Q: What does PBEsol give for Pb2ZnS2Se (space group P-3m1)?
A: The calculated density is 7.526 g/cm³, the ⟨dNN⟩ is 2.789 Å, the unit-cell edge length a is 3.984 Å, the lattice parameter c is 9.997 Å and the mean Zn-site bond distance (CN = 6) is 2.626 Å.

Q: What does LDA give for GaIn2P3 (space group Cc, #9)?
A: The calculated density is 4.732 g/cm³, the ⟨dNN⟩ is 2.401 Å, the unit-cell edge length a is 6.956 Å, the cell length b is 12.07 Å, the lattice parameter c is 6.944 Å and the angle β between the conventional lattice vectors a and c is 109.3 degrees.

Task: estimate the PBEsol result for PbAl2HfO6 (space group P4/mmm).
Answer: calculated density 8.833 g/cm³, ⟨dNN⟩ 1.979 Å, unit-cell edge length a 3.681 Å, lattice parameter c 7.434 Å and mean Pb-site bond distance (CN = 12) 2.748 Å

Q: What does PBE give for HfSi4C5 (space group P3m1, #156)?
A: The calculated density is 5.042 g/cm³, the ⟨dNN⟩ is 1.927 Å, the unit-cell edge length a is 3.172 Å, the lattice parameter c is 13.26 Å and the mean Hf-site bond distance (CN = 4) is 2.116 Å.

Task: estimate the PBE result for InAg2 (space group P6_3/mmc, #194).
Answer: calculated density 9.286 g/cm³, ⟨dNN⟩ 2.834 Å, unit-cell edge length a 4.830 Å, lattice parameter c 5.851 Å and mean first-shell distance at the Ag site 3.070 Å

Q: What does PBE give for Nb4AsP3 (space group P1)?
A: The calculated density is 6.834 g/cm³, the ⟨dNN⟩ is 2.544 Å, the unit-cell edge length a is 6.224 Å, the cell length b is 6.752 Å and the lattice parameter c is 6.755 Å.

Q: What does PBEsol give for PbGeSi2O8 (space group C2, #5)?
A: The calculated density is 4.233 g/cm³, the ⟨dNN⟩ is 1.681 Å, the unit-cell edge length a is 6.988 Å, the cell length b is 7.012 Å, the lattice parameter c is 7.429 Å and the angle β between the conventional lattice vectors a and c is 90.34 degrees.

Q: What does PBE give for ordered Hf0.5Ti0.5O2 (space group P-3m1, #164)?
A: The calculated density is 2.933 g/cm³, the ⟨dNN⟩ is 1.866 Å, the unit-cell edge length a is 6.121 Å, the lattice parameter c is 10.13 Å and the mean Ti-site bond distance (CN = 4) is 1.835 Å.
When Hf0.5Ti0.5O2 (Pbcn) is measured, the density is 7.21 g/cm³.

Q: What does r2SCAN give for SnLa2N2S2 (space group P-6m2, #187)?
A: The calculated density is 5.647 g/cm³, the ⟨dNN⟩ is 2.509 Å, the unit-cell edge length a is 3.707 Å, the lattice parameter c is 12.08 Å and the mean Sn-site bond distance (CN = 3) is 2.140 Å.

Q: What does PBEsol give for ZrSiO4 (space group P21/m)?
A: The calculated density is 4.722 g/cm³, the ⟨dNN⟩ is 1.740 Å, the unit-cell edge length a is 5.359 Å, the cell length b is 3.584 Å, the lattice parameter c is 6.853 Å and the angle β between the conventional lattice vectors a and c is 101.6 degrees.
Experiment gives ZrSiO4 (zircon, I41/amd) a density of 4.7 g/cm³ (298 K).

Task: estimate the LDA result for antifluorite PtK2Br6 ((001) plane strained biaxially by +1.5%).
Answer: calculated density 4.964 g/cm³, ⟨dNN⟩ 2.693 Å, shortest Br nearest-neighbour distance 2.453 Å, maximum first-shell bond length around bromine 2.456 Å and out-of-plane strain ε⊥ for the (001) orientation -1.926 %
Experimentally, unstrained PtK2Br6 (Fm-3m) has a density of 4.66 g/cm³.

Task: estimate the PBEsol result for Pt2PdCo3 (space group P3m1, #156).
Answer: calculated density 14.37 g/cm³, ⟨dNN⟩ 2.531 Å, unit-cell edge length a 2.658 Å, lattice parameter c 12.72 Å and mean Pt-site bond distance (CN = 12) 2.697 Å